Simulation summary

With r2SCAN, we obtain for the (V_Ga–Al_Ga) defect complex in α-gallium nitride (charge -3, C1 symmetry, local vibrational mode: the 3rd highest of 5 found about its light atoms, in a phonon gap) (remark: its lab check passed, but had no case like this) a change in harmonic vibrational frequency upon ¹⁵N labeling of one ¹⁴N located 1.79 Å from the Al of the defect of -5.0 cm⁻¹.